Computed values

When the (010) face of NbFeP (niobium iron phosphide) [Pnma] (5.3 Å thick) is calculated with LDA (remark: doubtful), the electron work function is 4.41 eV.